DFT results

PBEsol on HSE06 geometries predicts that a vacancy of Al next to a vacancy of O in θ-Al2O3 (C2/m) (charge +2, spin 3/2, on the Al site with 4 O at a mean 1.77 Å and the O site with 3 Al at a mean 1.83 Å, about Cs symmetry, nucleus: Al with 4 O at 1.75 to 1.80 Å, 3.39 Å from the atom with the most spin, mean of 2 alike) (remark: the ground state is unsure; the isotropic part lacks core polarization) has an a_iso(²⁷Al) of -4.27 MHz and a ²⁷Al anisotropic hyperfine constant b (A∥ = a + 2b) of 0.24 MHz. HSE06 predicts that Al on N's site in wurtzite AlN (P63mc) (charge +3, spin 1/2, about C1 symmetry, nucleus: Al with 3 N at 1.79 to 1.94 Å and 1 Al at 2.31 Å, 2.31 Å from the atom with the most spin) (remark: this charge is never the stable one; the isotropic part lacks core polarization) has an a_iso(²⁷Al) of 111 MHz and a ²⁷Al anisotropic hyperfine constant b (A∥ = a + 2b) of 22.9 MHz.